crystal & symmetry & method & calculated band gap [eV] \\
\hline
As$_{2}$BaCs$_{4}$Sb$_{2}$Sr$_{3}$ & Fmm2, No. 42 & HSE06 & 1.6 \\
Ge$_{2}$InO$_{7}$Sc & C2, No. 5 & evGW0@r2SCAN & 5.4 \\